{"compound": "reaction Zn(C2H5)2(g) + MoO2Cl2(g) → Mo(s) + ZnCl2(g) + C2H6(g) + 2 CO(g) + 2 H2(g)", "method": "ωB97M-V with measured sublimation enthalpies", "remark": "this method missed its lab check", "change in enthalpy on reaction, ΔH, at 298 K [eV]": -0.57}
{"compound": "reaction Ru(PF3)5(g) + 5 (CH3)3CNH2(g) → Ru(s) + 5 CH3CCH(g) + 5 HCN(g) + 5 PH3(g) + 15 HF(g)", "method": "CCSD(T) with measured sublimation enthalpies", "change in enthalpy on reaction, ΔH, at 298 K [eV]": 32.02}